DFT results

Q: What does HSE06 hybrid DFT give for orthorhombic Cd₂BeTe₃ (Imm2)?
A: The calculated energy band gap is 2.13 eV.

Task: estimate the HSE03 result for the (11-20) surface of Cd2HgS2Te (P3m1) (6.4 Å film).
Answer: calculated energy band gap 1.95 eV

Task: estimate the Stillinger-Weber (force field) result for Zn5S2Se2Te (Imm2).
Answer: Voigt–Reuss–Hill shear modulus 29.42 GPa, Hill-averaged Young's modulus 78.79 GPa, ν_VRH 0.339, polycrystalline longitudinal sound velocity 4.955 km/s, transverse sound velocity vt of the polycrystalline aggregate 2.445 km/s and Debye temperature derived from elastic moduli 288.1 K

Q: What does DFT (PBE) give for a neutral Si interstitial in Si2GeSn (R3m) (28-atom cell)?
A: The maximum change in position of a host atom is 0.806 angstrom.

Q: What does DFT (PBEsol) give for orthorhombic AuIn₂Sb₃(010) surface (Imm2) (7.0 Å film)?
A: The N(E) within ~0.2 eV of EF is 1.034 states/eV per atom.

Q: What does DFT (PBEsol) give for cubic mercury(II) telluride(110) surface (F4̄3m) (9.4 Å film) (remark: doubtful: it includes the strain energy of another functional's geometry)?
A: The surface formation energy is 0.18 J/m2.

Q: What does RPBE give for a neutral Ti vacancy (V_Ti) (5-fold site) in tetragonal BST 50/50 (BaSrTi₂O₆) (P4mm) (30-atom cell) (remark: doubtful: the moment doesn't fit the electron count, so bands are partly filled on this k-mesh)?
A: The net magnetic moment of the simulation cell (spin only) is 3.875 μB and the max. atomic spin moment ms is 0.570 μB.

Task: estimate the DFT (PBEsol) result for hexagonal NiRh (P6̄m2).
Answer: magnetization M 0.72 μB/atom

Q: What does DFT-LDA give for a freestanding sheet of Hf₄Te₃Se₅ (remark: doubtful: it includes the strain energy of another functional's geometry)?
A: The mixing energy relative to isostructural HfSe₂ and HfTe₂ sheets is 5.151 meV atom⁻¹.

Q: What does HSE06@PBE give for a thin (111)-oriented layer of dimagnesium silicide (Mg₂Si) (about 15 Å thick)?
A: The calculated minimum vertical band gap is 1.762 eV.

Q: What does DFT (PBEsol) give for orthorhombic Si₃C₂Ge(100) surface (Imm2) (6.4 Å film)?
A: The surface formation energy is 1.61 J/m2.

Q: What does DFT (PBEsol) give for the (001) surface of HfGe2 (Cmcm) (7.5 Å film)?
A: The surface formation energy is 1.36 J/m2.

Q: What does RPBE give for a thin (100)-oriented layer of TaAsP (about 12 Å thick (on the ordered crystal's own axes), with Si for the outermost As) (remark: doubtful: the average over energy may be far from the value at the Fermi level itself, and can even change the other way)?
A: The N(E) within ~0.2 eV of EF is 0.353 states/eV per atom.

Q: What does r2SCAN meta-GGA give for the (11-20) surface of GeSi3C3Sn (P3m1) (5.1 Å film)?
A: The N(E) within ~0.2 eV of EF is 0.354 states/eV per atom.

Task: estimate the DFT (PBE) result for delafossite silver aluminium oxide(112̄0) surface (R3̄m) (8.7 Å film).
Answer: calculated minimum vertical band gap 1.396 eV

Task: estimate the DFT-LDA result for a (101) film of NiCu (about 8 Å thick ({111} on the underlying cubic axes), with Al for the outermost Cu).
Answer: N(E) within ~0.2 eV of EF 0.637 states/eV per atom

Task: estimate the PBE+D3 result for the (11-20) surface of MgZnO2 (R-3m) (7.5 Å film).
Answer: ionization energy 4.80 eV

Q: What does DFT (PBEsol) give for substitutional Se on the As site (Se_As) in CuAu-ordered Ga₂PAs (P4̄m2) (12.5% Se)?
A: The a is 3.930 angstrom, the c-axis lattice parameter is 5.576 angstrom, the average bond length at the dopant site (4 nearest neighbors) is 2.532 angstrom and the per-atom volume change ΔV/V0 is 0.939 %.

Task: estimate the DFT (PBEsol) result for a neutral O vacancy (V_O) in rhombohedral AlTiO₃ (R3c) (40-atom cell).
Answer: N(E) within ~0.4 eV of EF 0.475 states/eV per atom, degree of spin polarisation around EF 70.47 %, net magnetic moment of the simulation cell (spin only) 6.009 μB and max. atomic spin moment ms 0.631 μB

Q: What does DFT (PBEsol) give for orthorhombic Ni₄GeSi₃ (Pmm2)?
A: The N(E) within ~0.4 eV of EF is 0.314 states/eV per atom.

Q: What does DFT (PBE) give for RuCoNiGe6 (P3m1)?
A: The a is 4.069 angstrom, the c-axis lattice parameter is 10.13 angstrom, the crystallographic density Dx is 7.483 g cm⁻³, the average nearest-neighbour interatomic distance is 2.469 angstrom and the shortest interatomic contact is 2.412 angstrom.

Task: estimate the r2SCAN meta-GGA result for hexagonal TaHfN₂(112̄0) surface (P6̄m2) (7.5 Å film).
Answer: N(E) within ~0.2 eV of EF 0.471 states/eV per atom

Q: What does r2SCAN meta-GGA give for orthorhombic Bi₂La(110) surface (Cmce) (6.9 Å film) (remark: doubtful)?
A: The N(E) within ~0.2 eV of EF is 0.381 states/eV per atom.

Q: What does r2SCAN meta-GGA give for orthorhombic Ni₂Co₃Y (Cmmm) (remark: doubtful: it includes the strain energy of another functional's geometry)?
A: The energy of mixing ΔE_mix (reference states: YNi₅ and YCo₅, both in space group P6/mmm) is 25.99 meV atom⁻¹.

Q: What does WC give for monoclinic WGeSi (Cm)?
A: The N(E) within ~0.4 eV of EF is 0.194 states/eV per atom.

Task: estimate the r2SCAN meta-GGA result for tetragonal Ac₄O₄BrCl₃ (I4mm).
Answer: formation enthalpy -3.48 eV per atom

Task: estimate the DFT (PBEsol) result for substitutional Ti on the Bi site (Ti_Bi) (site 2 of 2) in a sheet of GeBi₂Te₄ (1 in 8) (remark: doubtful).
Answer: net magnetic moment of the simulation cell (spin only) 1 μB

Q: What does r2SCAN meta-GGA give for monoclinic PtIrTi₂Si₄ (Pm)?
A: The N(E) within ~0.4 eV of EF is 0.408 states/eV per atom.

Q: What does r2SCAN meta-GGA give for rhombohedral Al₂AsSb(112̄0) surface (R3m) (10.5 Å film)?
A: The average nearest-neighbour interatomic distance is 2.496 angstrom, the slab thickness between the outermost nuclei is 9.228 angstrom and the shortest interatomic contact is 2.415 angstrom.

Q: What does r2SCAN meta-GGA give for monoclinic Y₂GaScN₄ (Pm)?
A: The highest phonon frequency at q = 0 for the cell used in the calculation is 656.9 cm^-1.

Task: estimate the WC result for a thin (001)-oriented layer of copper (Cu) (about 14 Å thick) (remark: doubtful).
Answer: N(E) within ~0.2 eV of EF 0.315 states/eV per atom

Q: What does DFT (PBE) give for the (110) surface of VNiSi (F-43m) (3.9 Å film)?
A: The work function Φ is 4.38 eV.